Task: estimate the LC-ωPBE-D3(BJ)/SMD//B3LYP-D4 result for the aqueous cleavage of the Si-O bond of SiF3-OSi(OH)2F (a cluster model of SiO2) by water (helped by H3PO4) (3 further explicit waters, etchant at 1 mol/L, associative path) (remark: this method missed its lab check; rough, as its top isn't a saddle).
Answer: ΔG‡ at 25 °C (maximum rise in G from the reactants or any prior minimum) 38.6 kJ mol⁻¹ and decadic logarithm of the Eyring–Polanyi rate per bond in s⁻¹ at 25 °C with etchant at 1 mol dm⁻³ 6.0

Task: estimate the harmonic transition-state theory on rev-vdW-DF2 result for H₂(a) → 2 H(a), CoAl(110), Al/Co termination (remark: this method missed its lab check on barriers; it probably has a faster way to split; the saddle is mainly another motion than the bond's breaking).
Answer: base-10 logarithm of the forward reaction rate constant in s⁻¹ at 200 °C 10.4, base-10 logarithm of the forward reaction rate constant in s⁻¹ at 300 °C 10.6, base-10 logarithm of the forward reaction rate constant in s⁻¹ at 400 °C 10.6, log10 kb (s⁻¹ per site, unit coverages) at 300 °C 0.8 and log10 of the reactive sticking probability at 300 °C -1.0